Calculated properties

crystal & symmetry & system & functional & lowest optical-branch frequency at the BZ center (negative for an imaginary mode) [cm⁻¹] \\
\hline
Sb8S9 & R-3m & - & SevenNet-l3i5+D3(BJ) (machine-learned potential) & 23.68 \\
C8H18N2O4 & C2/m & at 6 gigapascals & HSE06+D3(BJ) & -103.2 \\